compound  case  functional  remark  net Ru loading per cycle at T = 100 °C [atoms/nm²]
plasma-free ALD of Ru metal on Ru(0001) with [RuCl₂(CO)₃]2 and (CH₃)₂NNH₂  doses: 10 Pa for 2 s then 100 Pa for 10 s, with 5 s purges  a mean-field microkinetic model on optB88-vdW//rev-vdW-DF2 (worse than guessing on published processes)  this model missed its lab check; the model has no sink for the precursor's carbon, so any that stays limits growth; no growth of Ru, with solid C favoured; that may be false, as this functional puts deposition too far uphill  0.00